compound; space group; case; theory; remark; result
Mo2OsTe4; #2; -; PET-OMat-S (machine-learned potential); -; energy of formation -0.24 eV/atom
AgAuN2O6; P2; at 4 GPa; DFT (PBEsol); -; "lattice constant a 4.013 Å; lattice constant b 4.808 Å; lattice constant c 6.237 Å; density 5.919 g/cm³; mean distance to the nearest neighbour 1.469 Å; shortest distance from N to its first shell of neighbours 1.262 Å"
Sb2AsSe2; #12; -; rev-vdW-DF2; -; energy of formation -0.18 eV/atom
Cd4Sn2S3Te3; P3m1; on the lattice of Pb4Sn2S3Te3; DFT (r2SCAN); doubtful: the gap is so narrow that the bands may be crossed or inverted; theoretical smallest direct gap 0.230 eV